First-principles data

Formula, Symmetry, Functional, Remark, net spin moment [μ_B/atom]
Sn₂La₂O₅, P-1, r2SCAN+rVV10, -, 0.00
Mn₂Ti₄O, Fd-3m, r2SCAN, -, 0.34
Al₄Pt₅Rh₂Y, I4/mmm, r2SCAN, -, 0.00
Mg₂Y₂O₅, P-3m1, r2SCAN, -, 0.00
FePdSnGeS4, P1, r2SCAN+rVV10, -, 0.01
Fe2GaVO6, R3, r2SCAN+U, -, 0.20
Ga₄LiGeSb₃, P-43m, r2SCAN+D4, -, 0.00
SnCuTi₂, Cmmm, r2SCAN, the magnetic order is undecided, 0.00
Al₄Cd₇YbAs₄S₈, R3m, r2SCAN+rVV10, -, 0.00
Hf₂Se₅, Pmm2, r2SCAN+rVV10, -, 0.00
Ni2MnTe6, P-31m, r2SCAN+rVV10, -, 0.35
AlSc₂BiTe₅, P6₃/mmc, r2SCAN+rVV10, the magnetic order is undecided, 0.00